Formula & Symmetry & Case & Method & Density of states N(E) averaged over approximately E_F ± 0.4 eV [states/eV per atom] \\
\hline
Y5Pd2Ag & Fmmm & neutral Ag vacancy, 32-atom cell & optB88-vdW & 1.139 \\